Computed values

| crystal | symmetry | method | bulk modulus [GPa] |
|---|---|---|---|
| Cu4Co3IrTe8 | R-3m | SevenNet-l3i5 (machine-learned potential) | 69 |